Calculated properties

r2SCAN gives Hf2CoCuSn2(1 1 2) surface (space group I-42d, #122) (NSP calculation) a specific surface energy of 1.84 J/m2. r2SCAN gives the (011) surface of LaY7O12 (space group C2/c) an electron affinity E_ea calculated with a semilocal XC functional of 1.34 eV and an ionisation potential from a semi-local functional of 5.98 eV. r2SCAN predicts that AlS (space group P63/mmc) has a formation energy from the elements of -1.02 eV/atom. r2SCAN predicts that SrCd2P2 (space group P-3m1) has a shear modulus μ of 37 GPa and a Young's modulus of 92 GPa.